DFT results

* D022 VPt$_{3}$: r²SCAN density 17.92 g/cm3, E$_{coh}$ 5.95 eV per atom, DOS at the Fermi level 0.722 per eV per atom
* monoclinic Li$_{2}$Ag$_{4}$Te$_{3}$ (space group P2/c): r2SCAN+D4 density 6.47 g/cm3, formation energy ΔE$_{cp}$ relative to the most competing phases 26 meV per atom
* orthorhombic InSn$_{2}$SbO$_{8}$ (space group Immm): r²SCAN density 6.84 g/cm3, formation energy ΔE$_{cp}$ relative to the most competing phases 22 meV per atom, E$_{coh}$ 4.62 eV per atom
* trigonal Ta$_{3}$NbMo$_{2}$C$_{2}$N$_{4}$ (space group P3m1): r²SCAN density 11.75 g/cm3, formation energy ΔE$_{cp}$ relative to the most competing phases 69 meV per atom, E$_{coh}$ 7.22 eV per atom, DOS at the Fermi level 0.14 per eV per atom
* Ti3Cu (space group P4/mmm): r²SCAN density 5.37 g/cm3, E$_{coh}$ 4.47 eV per atom, DOS at the Fermi level 0.601 per eV per atom
* tetragonal HfTaAl$_{6}$ (space group P4/mmm): r²SCAN density 6.64 g/cm3, formation energy ΔE$_{cp}$ relative to the most competing phases 8 meV per atom, E$_{coh}$ 4.88 eV per atom, DOS at the Fermi level 0.20 per eV per atom
* rhombohedral HgGa$_{2}$Si$_{6}$Se$_{2}$ (space group R-3m): r2SCAN+rVV10 density 4.36 g/cm3, formation energy ΔE$_{cp}$ relative to the most competing phases 28 meV per atom, E$_{coh}$ 3.95 eV per atom
* Bi4GeTe7 (space group P-3m1): r²SCAN density 7.16 g/cm3, formation energy ΔE$_{cp}$ relative to the most competing phases 21 meV per atom, E$_{coh}$ 2.63 eV per atom; vs measured: density = 7.61 g/cm³ (hexagonal)
* CAsOF7 (space group P21/c): rev-vdW-DF2 density 2.79 g/cm3, formation energy ΔE$_{cp}$ relative to the most competing phases 28 meV per atom
* HgW2Se4 (space group P-3m1): r2SCAN+rVV10 density 9.63 g/cm3, formation energy ΔE$_{cp}$ relative to the most competing phases 14 meV per atom, E$_{coh}$ 4.54 eV per atom
* monoclinic PtAuInBi (space group P2$_{1}$/m): r²SCAN density 13.38 g/cm3, formation energy ΔE$_{cp}$ relative to the most competing phases 154 meV per atom, E$_{coh}$ 3.63 eV per atom, DOS at the Fermi level 0.42 per eV per atom
* rhombohedral Ti$_{4}$NbN$_{5}$ (space group R-3m): r²SCAN density 6.05 g/cm3, formation energy ΔE$_{cp}$ relative to the most competing phases 42 meV per atom, E$_{coh}$ 6.69 eV per atom, DOS at the Fermi level 0.41 per eV per atom
* BaPd5Sb4 (space group C2/m): r²SCAN density 7.91 g/cm3, formation energy ΔE$_{cp}$ relative to the most competing phases 114 meV per atom, E$_{coh}$ 3.82 eV per atom, DOS at the Fermi level 0.49 per eV per atom
* monoclinic Zr$_{2}$Mo$_{3}$Ge$_{4}$ (space group P2$_{1}$/c): r²SCAN density 8.45 g/cm3, formation energy ΔE$_{cp}$ relative to the most competing phases 0 meV per atom, E$_{coh}$ 5.35 eV per atom, DOS at the Fermi level 0.63 per eV per atom
* Mn3GeAs4 (space group I-42m): r²SCAN density 4.72 g/cm3, formation energy ΔE$_{cp}$ relative to the most competing phases 176 meV per atom, E$_{coh}$ 3.30 eV per atom, DOS at the Fermi level 0.25 per eV per atom
* LiMg4InSi (space group P4/mmm): r²SCAN density 2.83 g/cm3, formation energy ΔE$_{cp}$ relative to the most competing phases 44 meV per atom, E$_{coh}$ 2.38 eV per atom, DOS at the Fermi level 0.20 per eV per atom
* triclinic Li$_{15}$Cu$_{9}$Ti$_{8}$Ge$_{4}$O$_{36}$ (space group P-1): r2SCAN+U density 4.52 g/cm3, formation energy ΔE$_{cp}$ relative to the most competing phases 10 meV per atom
* monoclinic SrNiO$_{3}$ (space group C2/c): r2SCAN+U+rVV10 density 5.68 g/cm3, formation energy ΔE$_{cp}$ relative to the most competing phases 45 meV per atom
* rhombohedral Cs$_{3}$Rb$_{6}$Tl$_{3}$Re$_{12}$Te$_{29}$Se (space group R3): r2SCAN+rVV10 density 6.44 g/cm3, formation energy ΔE$_{cp}$ relative to the most competing phases 24 meV per atom, E$_{coh}$ 3.92 eV per atom
* KTiSb (space group P4/nmm): r²SCAN density 3.87 g/cm3, E$_{coh}$ 3.23 eV per atom, DOS at the Fermi level 0.079 per eV per atom
* hexagonal V$_{3}$CoBe$_{3}$B$_{2}$ (space group P-62m): r²SCAN density 5.23 g/cm3, formation energy ΔE$_{cp}$ relative to the most competing phases 154 meV per atom, E$_{coh}$ 5.13 eV per atom, DOS at the Fermi level 0.48 per eV per atom
* orthorhombic AgGeSbO$_{5}$ (space group Pna2$_{1}$): r²SCAN density 5.63 g/cm3, formation energy ΔE$_{cp}$ relative to the most competing phases 36 meV per atom, E$_{coh}$ 4.30 eV per atom
* orthorhombic BaCu$_{2}$O$_{4}$ (space group Cmmm): r²SCAN density 4.98 g/cm3, formation energy ΔE$_{cp}$ relative to the most competing phases -69 meV per atom, E$_{coh}$ 4.47 eV per atom
* trirutile NiSb$_{2}$O$_{6}$: r2SCAN+U density 6.58 g/cm3, formation energy ΔE$_{cp}$ relative to the most competing phases -163 meV per atom